DFT (r2SCAN) run on K2PaNpN4 (P2/m) finished: N_v at 300 K = 5e+20 per cm³, splitting between the top valence band and the next same-spin band = 0.29 eV, absolute VBM↑–VBM↓ separation = 0.52 eV
r2SCAN+rVV10 run on monoclinic KFeSeS (C2, #5) finished: N_v at 300 K = 6.9e+19 per cm³, splitting between the top valence band and the next same-spin band = 0.17 eV, absolute VBM↑–VBM↓ separation = 0.01 eV
r2SCAN+U run on MnCr2F8 (I-42m) finished: N_v at 300 K = 7.3e+20 per cm³, splitting between the top valence band and the next same-spin band = 0.01 eV, absolute VBM↑–VBM↓ separation = 1.98 eV
r2SCAN+U run on V2MoSiO6 (P1) finished: N_v at 300 K = 1.3e+20 per cm³, splitting between the top valence band and the next same-spin band = 0.11 eV, absolute VBM↑–VBM↓ separation = 1.48 eV
r2SCAN+rVV10 run on orthorhombic Gd(OH)2Cl (Pnma, #62) finished: N_v at 300 K = 7.8e+19 per cm³, splitting between the top valence band and the next same-spin band = 0.01 eV, absolute VBM↑–VBM↓ separation = 0.01 eV
r2SCAN+rVV10 run on KRhH2F8 (P-1) finished: N_v at 300 K = 1.3e+21 per cm³, splitting between the top valence band and the next same-spin band = 0.47 eV
DFT (r2SCAN) run on monoclinic KLuFeS3 (Cm, #8) finished: N_v at 300 K = 2e+20 per cm³, splitting between the top valence band and the next same-spin band = 0.21 eV, absolute VBM↑–VBM↓ separation = 0.11 eV
DFT (r2SCAN) run on orthorhombic BaRu2Xe5F22 (Fmmm, #69) finished: N_v at 300 K = 4.3e+20 per cm³, splitting between the top valence band and the next same-spin band = 0.00 eV, absolute VBM↑–VBM↓ separation = 0.22 eV
r2SCAN+rVV10 run on monoclinic Rb2Cr2TiSe6 (C2/m, #12) finished: N_v at 300 K = 4.6e+19 per cm³, splitting between the top valence band and the next same-spin band = 0.00 eV, absolute VBM↑–VBM↓ separation = 0.07 eV
r2SCAN+U+rVV10 run on triclinic VO(HPO4)·4H2O (P-1, #2) finished: N_v at 300 K = 4.4e+20 per cm³, splitting between the top valence band and the next same-spin band = 0.00 eV, absolute VBM↑–VBM↓ separation = 1.70 eV
r2SCAN+U+rVV10 run on trigonal Ti3SIBr6 (P3m1, #156) finished: N_v at 300 K = 2.8e+20 per cm³, splitting between the top valence band and the next same-spin band = 0.05 eV, absolute VBM↑–VBM↓ separation = 1.02 eV
DFT (r2SCAN) run on orthorhombic K4UPu3O12 (Immm, #71) finished: N_v at 300 K = 1.6e+20 per cm³, splitting between the top valence band and the next same-spin band = 0.10 eV, absolute VBM↑–VBM↓ separation = 1.35 eV
r2SCAN+U run on Fe11Ga13O32 (P-1) finished: N_v at 300 K = 2.7e+20 per cm³, splitting between the top valence band and the next same-spin band = 0.03 eV, absolute VBM↑–VBM↓ separation = 0.06 eV
r2SCAN+U run on monoclinic MgV3O4F4 (Pm, #6) finished: N_v at 300 K = 5.5e+20 per cm³, splitting between the top valence band and the next same-spin band = 0.02 eV, absolute VBM↑–VBM↓ separation = 2.34 eV
r2SCAN+rVV10 run on monoclinic Rb2AcUTe4 (P2/m, #10) finished: N_v at 300 K = 1e+20 per cm³, splitting between the top valence band and the next same-spin band = 0.04 eV, absolute VBM↑–VBM↓ separation = 1.52 eV
r2SCAN+U run on Ni2FeO2(BO3) ludwigite finished: N_v at 300 K = 9e+19 per cm³, splitting between the top valence band and the next same-spin band = 0.00 eV, absolute VBM↑–VBM↓ separation = 0.08 eV